We ran HSE06 on O_{N} in h-boron nitride (at the measured lattice, charge 0, spin 1/2, about Cs symmetry, nucleus: B with 2 N at 1.47 Å and 1 O at 1.61 Å, with the most spin) and found that its quadrupole coupling eQVzz/h of ¹¹B is 2.71 MHz, its field-gradient asymmetry η is 0.10, its net spin on the atom (in its Voronoi cell) is 0.612 electrons, its net s spin on the atom (in its PAW sphere) is 0.074 electrons and its net p spin on the atom (in its PAW sphere) is 0.262 electrons.
We ran ωB97X-D3(BJ) on gaseous YCl2(OiPr) (name: dichloro(isopropoxo)yttrium) and found that its Hirshfeld charge on the Y atom is 0.89 e, its Hirshfeld charge on each Cl atom is -0.33 e and its Hirshfeld charge on the isopropoxo ligand is -0.24 e.
When EtCOOH adsorbed on α-quartz SiO2(0001) with 9.7 geminal silanols per nm² (molecularly adsorbed at 0.70 per nm²) is calculated with r²SCAN+rVV10, the shortest hydrogen bond (O-H···O, from the adsorbate's H to the acceptor) is 1.65 Å, the largest change in C-O bond length on adsorption is -0.045 Å and the largest change in O-H bond length on adsorption is 0.032 Å.
When W/Pd(111) (single adatom) is calculated with transition-state theory on r²SCAN+rVV10 with PBEsol's prefactor (remark: this method missed its lab check on barriers; the slab's magnetism may be an artefact; only a scale, as the barrier is under 3 kT), the rate per path of hopping in the easiest direction (100 °C) is 1.7e+11 s⁻¹, the rate per path of hopping in the easiest direction (250 °C) is 3.6e+11 s⁻¹ and the rate per path of hopping in the easiest direction (400 °C) is 5.4e+11 s⁻¹.